Relaxed structures from a DFT study of W(CO)6 adsorbed on Si(111), with one Cl on each top Si atom

They can include metastable forms and reference structures, such as a clean host or a free molecule. Learned potentials proposed many of the starting structures, and made any amorphous part.

A slab (C6Cl9H9O6Si54W), relaxed in r2SCAN+rVV10 with the first 27 atoms held:
85
Lattice="11.531 0 0 -5.7655 9.9862 0 0 0 32" pbc="T T F"
H 1.921 1.11 5
H 5.765 1.11 5
H 9.609 1.11 5
H 0 4.439 5
H 3.843 4.439 5
H 7.687 4.439 5
H -1.922 7.767 5
H 1.921 7.767 5
H 5.765 7.767 5
Si 1.922 1.11 6.495
Si 5.766 1.11 6.495
Si 9.609 1.11 6.495
Si 0 4.438 6.495
Si 3.844 4.438 6.495
Si 7.687 4.438 6.495
Si -1.922 7.767 6.495
Si 1.922 7.767 6.495
Si 5.766 7.767 6.495
Si 0 0 7.28
Si 3.844 0 7.28
Si 7.687 0 7.28
Si -1.922 3.329 7.28
Si 1.922 3.329 7.28
Si 5.766 3.329 7.28
Si -3.844 6.657 7.28
Si 0 6.657 7.28
Si 3.844 6.657 7.28
Si 0.001 0 9.628
Si 3.844 0 9.628
Si 7.688 0 9.629
Si -1.921 3.329 9.629
Si 1.922 3.329 9.629
Si 5.767 3.329 9.629
Si -3.844 6.657 9.628
Si 0.001 6.657 9.628
Si 3.844 6.658 9.629
Si 0.001 2.219 10.416
Si 3.845 2.219 10.415
Si 7.689 2.219 10.416
Si -1.921 5.548 10.414
Si 1.923 5.548 10.415
Si 5.766 5.548 10.415
Si -3.842 8.876 10.414
Si 0.001 8.876 10.414
Si 3.845 8.877 10.416
Si 0.002 2.22 12.772
Si 3.845 2.22 12.77
Si 7.688 2.22 12.772
Si -1.921 5.549 12.768
Si 1.924 5.548 12.77
Si 5.766 5.547 12.77
Si -3.842 8.876 12.768
Si 0.001 8.877 12.769
Si 3.845 8.876 12.772
Si 1.925 1.108 13.539
Si 5.767 1.109 13.54
Si 9.611 1.11 13.542
Si 0.001 4.44 13.539
Si 3.845 4.438 13.544
Si 7.69 4.44 13.539
Si -1.92 7.767 13.54
Si 1.923 7.767 13.54
Si 5.769 7.766 13.539
Cl 1.925 1.11 15.599
Cl 5.77 1.111 15.601
Cl 9.613 1.11 15.611
Cl 0.003 4.438 15.6
Cl 3.846 4.437 15.605
Cl 7.689 4.437 15.6
Cl -1.919 7.766 15.602
Cl 1.928 7.767 15.601
Cl 5.767 7.766 15.6
O 7.334 2.445 18.235
O 0.413 2.455 18.22
O 3.864 8.458 18.236
C -0.423 1.975 18.835
C 8.173 1.97 18.848
C 3.872 9.423 18.849
W 9.647 1.133 19.998
C 8.213 0.304 21.203
C 11.102 0.304 21.178
C 9.653 2.808 21.175
O -1.875 3.742 21.833
O -5.384 9.828 21.837
O 1.651 9.83 21.88

A slab (C6Cl9H9O6Si54W), relaxed in r2SCAN+rVV10 with the first 27 atoms held:
85
Lattice="11.531 0 0 -5.7655 9.9862 0 0 0 32" pbc="T T F"
H 1.921 1.11 5
H 5.765 1.11 5
H 9.609 1.11 5
H 0 4.439 5
H 3.843 4.439 5
H 7.687 4.439 5
H -1.922 7.767 5
H 1.921 7.767 5
H 5.765 7.767 5
Si 1.922 1.11 6.495
Si 5.766 1.11 6.495
Si 9.609 1.11 6.495
Si 0 4.438 6.495
Si 3.844 4.438 6.495
Si 7.687 4.438 6.495
Si -1.922 7.767 6.495
Si 1.922 7.767 6.495
Si 5.766 7.767 6.495
Si 0 0 7.28
Si 3.844 0 7.28
Si 7.687 0 7.28
Si -1.922 3.329 7.28
Si 1.922 3.329 7.28
Si 5.766 3.329 7.28
Si -3.844 6.657 7.28
Si 0 6.657 7.28
Si 3.844 6.657 7.28
Si 0 0 9.628
Si 3.844 0.001 9.629
Si 7.688 0 9.628
Si -1.921 3.329 9.628
Si 1.922 3.329 9.629
Si 5.766 3.329 9.629
Si -3.844 6.658 9.628
Si 0.001 6.658 9.629
Si 3.844 6.658 9.629
Si 0.001 2.219 10.415
Si 3.845 2.22 10.415
Si 7.689 2.219 10.415
Si -1.921 5.548 10.414
Si 1.924 5.548 10.415
Si 5.766 5.548 10.415
Si -3.843 8.877 10.414
Si 0.001 8.877 10.414
Si 3.845 8.877 10.415
Si 0 2.22 12.77
Si 3.845 2.22 12.771
Si 7.689 2.22 12.77
Si -1.921 5.549 12.769
Si 1.922 5.549 12.771
Si 5.767 5.549 12.771
Si -3.842 8.877 12.769
Si 0 8.877 12.769
Si 3.844 8.878 12.77
Si 1.923 1.109 13.539
Si 5.767 1.11 13.54
Si 9.611 1.11 13.544
Si 0.001 4.439 13.539
Si 3.845 4.439 13.542
Si 7.689 4.439 13.539
Si -1.921 7.768 13.54
Si 1.923 7.768 13.539
Si 5.767 7.768 13.539
Cl 1.923 1.113 15.6
Cl 5.769 1.114 15.6
Cl 9.612 1.111 15.604
Cl 0.004 4.437 15.6
Cl 3.846 4.441 15.611
Cl 7.688 4.437 15.6
Cl -1.92 7.767 15.602
Cl 1.927 7.767 15.6
Cl 5.765 7.767 15.6
O 1.545 3.122 18.225
O 6.139 3.123 18.233
O 3.843 7.116 18.242
C 2.376 3.607 18.841
C 5.304 3.606 18.846
C 3.842 6.149 18.851
W 3.839 4.453 20.001
C 3.834 2.784 21.186
C 2.391 5.286 21.185
C 5.286 5.282 21.189
O 1.583 5.749 21.847
O 3.83 1.855 21.852
O 6.094 5.742 21.852

A slab (C6Cl9H9O6Si54W), relaxed in r2SCAN+rVV10 with the first 27 atoms held:
85
Lattice="11.531 0 0 -5.7655 9.9862 0 0 0 32" pbc="T T F"
H 1.921 1.11 5
H 5.765 1.11 5
H 9.609 1.11 5
H 0 4.439 5
H 3.843 4.439 5
H 7.687 4.439 5
H -1.922 7.767 5
H 1.921 7.767 5
H 5.765 7.767 5
Si 1.922 1.11 6.495
Si 5.766 1.11 6.495
Si 9.609 1.11 6.495
Si 0 4.438 6.495
Si 3.844 4.438 6.495
Si 7.687 4.438 6.495
Si -1.922 7.767 6.495
Si 1.922 7.767 6.495
Si 5.766 7.767 6.495
Si 0 0 7.28
Si 3.844 0 7.28
Si 7.687 0 7.28
Si -1.922 3.329 7.28
Si 1.922 3.329 7.28
Si 5.766 3.329 7.28
Si -3.844 6.657 7.28
Si 0 6.657 7.28
Si 3.844 6.657 7.28
Si 1.922 3.326 9.631
Si 5.766 3.325 9.629
Si 9.61 3.325 9.629
Si -3.843 6.655 9.628
Si 0.001 6.655 9.629
Si 3.844 6.655 9.629
Si -1.92 9.984 9.628
Si 1.922 9.984 9.628
Si 5.765 9.984 9.629
Si 0.001 2.216 10.418
Si 3.845 2.216 10.418
Si 7.688 2.215 10.417
Si -1.92 5.544 10.413
Si 1.923 5.545 10.418
Si 5.766 5.544 10.412
Si -3.842 8.875 10.411
Si 0.002 8.874 10.416
Si 3.844 8.874 10.416
Si 0.001 2.215 12.776
Si 3.845 2.215 12.776
Si 7.688 2.215 12.774
Si -1.921 5.542 12.766
Si 1.923 5.543 12.775
Si 5.767 5.543 12.765
Si -3.842 8.874 12.764
Si 0 8.871 12.772
Si 3.846 8.871 12.772
Si 1.923 1.103 13.543
Si 5.768 1.103 13.545
Si 9.61 1.103 13.545
Si 0 4.434 13.544
Si 3.847 4.435 13.544
Si 7.689 4.435 13.538
Si -1.924 7.761 13.534
Si 1.924 7.763 13.544
Si 5.771 7.761 13.534
Cl 1.925 1.099 15.606
Cl 5.772 1.097 15.611
Cl 9.607 1.097 15.611
Cl -0.003 4.436 15.606
Cl 3.851 4.439 15.607
Cl 7.689 4.433 15.597
Cl -1.925 7.759 15.592
Cl 1.924 7.766 15.61
Cl 5.776 7.758 15.591
O 7.721 2.532 18.256
O 4.213 8.523 18.256
O -0.39 8.581 18.257
C 7.711 1.572 18.876
C 0.453 9.046 18.874
C 3.384 9.012 18.873
W 1.928 9.867 20.032
C 6.256 0.722 21.223
C 9.143 0.698 21.226
C 1.914 8.188 21.207
O 5.454 1.19 21.889
O 9.948 1.154 21.896
O 1.908 7.252 21.861

A slab (C6Cl9H9O6Si54W), relaxed in r2SCAN+rVV10 with the first 27 atoms held:
85
Lattice="11.531 0 0 -5.7655 9.9862 0 0 0 32" pbc="T T F"
H 1.921 1.11 5
H 5.765 1.11 5
H 9.609 1.11 5
H 0 4.439 5
H 3.843 4.439 5
H 7.687 4.439 5
H -1.922 7.767 5
H 1.921 7.767 5
H 5.765 7.767 5
Si 1.922 1.11 6.495
Si 5.766 1.11 6.495
Si 9.609 1.11 6.495
Si 0 4.438 6.495
Si 3.844 4.438 6.495
Si 7.687 4.438 6.495
Si -1.922 7.767 6.495
Si 1.922 7.767 6.495
Si 5.766 7.767 6.495
Si 0 0 7.28
Si 3.844 0 7.28
Si 7.687 0 7.28
Si -1.922 3.329 7.28
Si 1.922 3.329 7.28
Si 5.766 3.329 7.28
Si -3.844 6.657 7.28
Si 0 6.657 7.28
Si 3.844 6.657 7.28
Si 0.001 0 9.628
Si 3.843 0 9.628
Si 7.689 0.001 9.628
Si -1.921 3.328 9.628
Si 1.922 3.328 9.628
Si 5.766 3.329 9.629
Si -3.843 6.657 9.629
Si 0.001 6.656 9.628
Si 3.845 6.657 9.629
Si 0.001 2.219 10.417
Si 3.844 2.219 10.415
Si 7.689 2.22 10.416
Si -1.92 5.547 10.415
Si 1.924 5.546 10.416
Si 5.767 5.548 10.416
Si -3.844 8.876 10.416
Si 0.002 8.876 10.409
Si 3.846 8.877 10.415
Si 0.002 2.219 12.773
Si 3.845 2.218 12.77
Si 7.688 2.22 12.772
Si -1.919 5.548 12.77
Si 1.925 5.548 12.772
Si 5.767 5.548 12.773
Si -3.842 8.875 12.771
Si 0.002 8.877 12.76
Si 3.845 8.877 12.771
Si 1.924 1.108 13.543
Si 5.767 1.106 13.536
Si 9.611 1.109 13.543
Si 0.003 4.438 13.543
Si 3.847 4.436 13.543
Si 7.69 4.44 13.542
Si -1.916 7.768 13.534
Si 1.922 7.768 13.536
Si 5.766 7.766 13.543
Cl 1.926 1.105 15.605
Cl 5.769 1.104 15.594
Cl 9.609 1.109 15.605
Cl 0.005 4.44 15.605
Cl 3.854 4.434 15.608
Cl 7.69 4.446 15.608
Cl -1.912 7.769 15.592
Cl 1.922 7.768 15.595
Cl 5.764 7.761 15.608
O 6.058 2.899 18.266
O 3.406 6.655 18.254
O -3.551 7.079 18.257
C 5.97 3.86 18.878
C 4.279 6.252 18.871
C 7.194 6.523 18.871
W 5.815 5.547 20.029
C 4.457 4.583 21.221
C 7.335 4.857 21.215
C 5.66 7.212 21.212
O 3.701 4.045 21.889
O 8.184 4.475 21.877
O 5.574 8.139 21.874
